Simulation summary

hexagonal BN, (B_N–V_N) defect complex, at the measured lattice, charge 0, spin 1/2, about Cs symmetry, nucleus: B with 2 N at 1.43 to 1.44 Å and 1 B at 1.58 Å, 1.58 Å from the atom with the most spin by DD-PBE0 on HSE06 geometries -> a_iso(¹¹B) -15.2 MHz, b(¹¹B) (A∥ = a + 2b) 2.49 MHz, ¹¹B nuclear quadrupole coupling eQV_zz/h 4.70 MHz, atomic spin population (Voronoi partitioning) 0.051 electrons